First-principles data

formula; space group; functional; remark; ω_max(Γ) [cm-1]; experiment
rutile SnO2; P42/mnm; DFT-PBE; without LO-TO splitting; 681; highest zone-centre phonon 782 cm⁻¹ (rutile, single crystal, B2g)
Cs4TiSe4; P-43m; DFT-PBEsol; without LO-TO splitting; 328; -